Calculated properties

HgGa2S2Se2 in C2, No. 5, 1 GPa by PBEsol (remark: doubtful) -> mean high-frequency relative permittivity 8.039, directionally averaged long-wavelength refractive index 2.835
Na2LiLu3S6 in C2/m, No. 12 by PBEsol -> mean high-frequency relative permittivity 5.710, directionally averaged long-wavelength refractive index 2.389
Rb3ClI2 in Immm, No. 71 by r²SCAN+D3(BJ)-ATM -> mean high-frequency relative permittivity 2.567, directionally averaged long-wavelength refractive index 1.602
Zn4InGaO7 in P63/mmc, +2.4% biaxial strain in the (0001) plane, other dimensions held by PBEsol (remark: doubtful) -> mean high-frequency relative permittivity 4.984, directionally averaged long-wavelength refractive index 2.232
CsBa2TaO5 in Immm, No. 71, same cell size and shape as RbBa2TaO5 by r²SCAN+D3(BJ)-ATM -> mean high-frequency relative permittivity 4.035, directionally averaged long-wavelength refractive index 2.009
BaSrCaMoO6 in F-43m by EV93 -> mean high-frequency relative permittivity 4.526, directionally averaged long-wavelength refractive index 2.127, birefringence n_∥ − n_⊥ relative to the optic axis 0.000
ilmenite NaNbO3 by PBEsol -> mean high-frequency relative permittivity 4.005, directionally averaged long-wavelength refractive index 2.001, birefringence n_∥ − n_⊥ relative to the optic axis -0.419
Lu2TaNbO8 in I-4, No. 82 by PBEsol -> mean high-frequency relative permittivity 4.921, directionally averaged long-wavelength refractive index 2.218, birefringence n_∥ − n_⊥ relative to the optic axis -0.068
ZnHgGe2O6 in R3 by PBEsol (remark: doubtful) -> mean high-frequency relative permittivity 5.748, directionally averaged long-wavelength refractive index 2.397
zinc-blende BeS in F-43m, at 3 GPa by r2SCAN -> mean high-frequency relative permittivity 4.988, directionally averaged long-wavelength refractive index 2.233, birefringence n_∥ − n_⊥ relative to the optic axis 0.000
Y2TeSeF2 in C2/m by PBEsol (remark: doubtful) -> mean high-frequency relative permittivity 7.014, directionally averaged long-wavelength refractive index 2.648
FrCsAgInCl6 in F-43m by r²SCAN+D3(BJ) -> mean high-frequency relative permittivity 3.456, directionally averaged long-wavelength refractive index 1.859, birefringence n_∥ − n_⊥ relative to the optic axis 0.000
Mg2CdHgZnSe5 in Cm, No. 8, same cell size and shape as Mg2CdHgZnS5 by PBEsol (remark: doubtful) -> mean high-frequency relative permittivity 6.787, directionally averaged long-wavelength refractive index 2.605
InGaScP3 in P6_3mc, No. 186, same cell size and shape as InGaAlP3 by PBEsol (remark: doubtful) -> mean high-frequency relative permittivity 10.40, directionally averaged long-wavelength refractive index 3.225
ZnAl4As4S in R3m, +0.8% biaxial strain in the (0001) plane by PBEsol (remark: doubtful) -> mean high-frequency relative permittivity 8.909, directionally averaged long-wavelength refractive index 2.985
CsAlBiH in P3m1, No. 156 by r²SCAN+D3(BJ)-ATM (remark: doubtful) -> mean high-frequency relative permittivity 8.139, directionally averaged long-wavelength refractive index 2.853
KTaF6 in Fm-3m by PBEsol -> mean high-frequency relative permittivity 1.731, directionally averaged long-wavelength refractive index 1.316, birefringence n_∥ − n_⊥ relative to the optic axis 0.000
ZnTlF3 in Pm-3m, No. 221 by r2SCAN -> mean high-frequency relative permittivity 3.286, directionally averaged long-wavelength refractive index 1.813, birefringence n_∥ − n_⊥ relative to the optic axis 0.000
BaPbWO6 in P312, No. 149 by LDA -> mean high-frequency relative permittivity 5.013, directionally averaged long-wavelength refractive index 2.239
MgCd2HgS4 in I-42m, +0.5% biaxial strain in the (001) plane by PBEsol (remark: doubtful) -> mean high-frequency relative permittivity 6.311, directionally averaged long-wavelength refractive index 2.512
TaNbCo2Ge2 in P-4m2, No. 115 by LDA -> mean high-frequency relative permittivity 20.94, directionally averaged long-wavelength refractive index 4.576
LiTaF6 in C2/m by PBEsol+U -> mean high-frequency relative permittivity 2.136, directionally averaged long-wavelength refractive index 1.462
Hf3TiO8 in C2/m, No. 12, (001) in-plane biaxial strain of -1.6% by AK13 -> mean high-frequency relative permittivity 4.783, directionally averaged long-wavelength refractive index 2.187
Ti2PdPtGe2 in P-4m2 by PBEsol (remark: doubtful) -> mean high-frequency relative permittivity 20.30, directionally averaged long-wavelength refractive index 4.506